DFT results

When wurtzite GaN with 16.7% Be and 16.7% Ge on the cation sublattice (stress-free, Ga32Be8Ge8N48 SQS supercell, one configuration) is calculated with r2SCAN+rVV10 (remark: not checked against measurements), the open-circuit longitudinal sound velocity along the c axis is 8.40 km/s.
We ran PBEsol on wurtzite ZnO with 8.33% Li and 8.33% Y on the cation sublattice (stress-free, Zn40Li4Y4O48 SQS supercell, one configuration) (remark: not checked against measurements) and found that its open-circuit longitudinal sound velocity along the c axis is 5.70 km/s.